Simulation summary

Formula	Symmetry	Theory	Remark	Bulk Sharvin conductance per unit area in the [101̄] direction at 300 K [×10¹⁵ S/m²]
Nb	#229	r2SCAN	not checked against measurements	1.85